First-principles data

Sr2CuIrO6 (I4/m)
functional: r2SCAN
bulk over shear modulus: 2.51
longitudinal sound speed: 5.46 km/s
transverse sound speed: 2.79 km/s
mean sound speed: 3.12 km/s
Debye temperature: 403 K
minimum lattice thermal conductivity: 1.2 W/(m K)